{"compound": "BaPdTe", "space_group": "P63/mmc", "system": "Sr substituting for Ba, 1 in 8", "method": "hybrid DFT (HSE06)", "energy of substitution [eV]": 0.3}